Simulation summary

PBE0 run on CuPt-ordered Al0.5Ga0.5As in R3m, rhombohedral finished: theoretical band gap = 2.48 eV